At the Boltzmann transport at a constant relaxation time (r²SCAN's bands fitted to HSE06's, with spin-orbit coupling) level, PbGeO3 (space group R-3) (temperature: 900, bands: hse06, doping: 21) shows a Seebeck coefficient at 900 K and a hole concentration of 10²¹ cm⁻³ in the constant relaxation time approximation of 141 μV/K, a hole transport effective mass at 900 K and a carrier density of 10²¹ cm⁻³ of 1.03 mₑ, a p-type Fermi surface complexity factor Nv*K* (10²¹ cm⁻³, 900 K) of 2.4, a (S²σ)_max for hole doping (CRTA, τ = 10 fs, T = 900 K) of 54.4 μW/(cm K²), a peak thermoelectric power factor (PF) for holes along the most favourable axis at 900 K with a constant relaxation time of 10 fs of 70.0 μW/(cm K²) and a p-type power factor anisotropy at 900 K (best-axis peak over worst-axis value at the same doping) of 1.5.